{"compound": "WF₆ adsorption complex on OH-covered amorphous SiO₂, with 4.1 OH groups/nm²", "system": "coverage 0.69 per nm², intact", "method": "rev-vdW-DF2//r2SCAN+rVV10", "remark": "the same calculation in r2SCAN+rVV10 missed its lab check; one small patch, and a learned potential made the glass; the surface is metastable, as it has a lower form; at best metastable, as a reacted form is lower in r2SCAN+rVV10", "adsorbate binding energy E_b (more negative = stronger binding) [eV]": -0.44}